Simulation summary

- N vacancy near the interface of SiO2 on Si3N4 (model 2), 3-coordinated site (all Si) in amorphous Si₃N₄, 1.2 Å away from interface 2: HSE (remark: one site in one model; a metastable level; this method missed its lab check) Et − Ev (0/-1), a-Si₃N₄ 1.37 eV, (0/-1) charge transition level below the CBM of amorphous Si₃N₄ 3.07 eV, Et − Ev (0/-1), a-SiO₂ 3.99 eV, (0/-1) charge transition level below the CBM of amorphous SiO₂ 3.48 eV